DFT results

When Fr₂AgCl₅ (space group P4/mmm, #123) is calculated with r2SCAN, the calculated band gap is 0.00 eV. We ran r2SCAN on SrRuIrSe₆ (space group P312, #149) and found that its density of states within about 0.2 eV of the Fermi level is 0.546 states/eV per atom. When Ta₃Ti₂CN₄ (space group P-6m2, #187) (at the lattice parameters of Ta₃V₂CN₄) is calculated with PBEsol, the magnetic moment is 0.02 μB/atom. We ran LDA on L10 IrMn (space group P4/mmm) (+2.25% uniaxial strain along [001], other dimensions held) and found that its calculated band gap is 0.00 eV. We ran PBEsol on Bi₂O₃ (bismuth(III) oxide) (space group R-3c, #167) and found that its lowest optical phonon at the zone centre (negative if imaginary) is 78.56 cm⁻¹, its mean lattice thermal conductivity at 300 K is 1.881 W/(m K), its lattice thermal conductivity across the c axis at 300 K is 1.794 W/(m K), its lattice thermal conductivity along the c axis at 300 K is 2.054 W/(m K) and its mean lattice thermal conductivity at 300 K with a single isotope of each element is 1.881 W/(m K). When NbWSSe₃ (space group P3m1, #156) (at p = 2 GPa) is calculated with HSE06+D3(BJ), the calculated band gap is 0.00 eV. We ran LDA on VFe (space group Pm-3m, #221) and found that its density of states within about 0.4 eV of the Fermi level is 1.494 states/eV per atom, its spin polarisation near the Fermi level is 34.95 % and its largest spin moment on one atom is 0.676 μB. Measurements on it find an ordered moment of 0.9 μB (for Fe, ordered alloy, sublattice average, slight atomic disorder, neutron diffraction). We ran optPBE-vdW on InGaZnO₄ (IGZO) (space group R3m, #160) (uniaxially strained by -4.5% along [11-20]) and found that its volume is 12.0 Å³/atom.